Simulation summary

Q: What does GGA-PBEsol give for neutral V_Se in Bi2PtSe [R-3m, #166] (28-atom supercell, elemental reference states)?
A: The formation enthalpy is 0.98 eV.

Q: What does r2SCAN+rVV10 give for Mn_Cu in CuO [P4_2/mmc, #131] (sublattice concentration 1/16)?
A: The spin polarisation near the Fermi level is 11.75 %, the net spin magnetisation per cell is 3.106 μ_B and the max. atomic spin moment ms is 3.236 μ_B.

Task: estimate the GGA-PBEsol result for Ni3RuTi4 [P4/mmm, #123].
Answer: DOS within ~0.4 eV of EF 1.192 states/eV per atom

Q: What does HISS give for the (110) face of W5As4 [I4/m, #87] (film 13.6 angstroms in thickness)?
A: The DOS within ~0.2 eV of EF is 0.374 states/eV per atom.

Task: estimate the r2SCAN meta-GGA result for neutral V_S in Zr4P3S [R-3m, #166] (calculated in a cell of 32 atoms).
Answer: average outward relaxation of the first-neighbor shell around the defect 0.011 Å and max. displacement of host atoms 0.089 Å

Q: What does r2SCAN meta-GGA give for the (11-20) surface of SrSn2Te3 [P-3m1] (6.8 Å film)?
A: The specific surface energy is 0.49 J/m^2.

Task: estimate the HSE06 hybrid DFT result for a (010)-cut slab of GdSi (approximately 8 Å thick, with Ti on the outermost Gd sites).
Answer: calculated band gap 0.00 eV

Q: What does mBEEF give for Lu_Ba (site 1 of 2) in TiBaO3 [C222_1, #20] (sublattice concentration 1/6)?
A: The net spin magnetisation per cell is 0.936 μ_B and the max. atomic spin moment ms is 0.235 μ_B.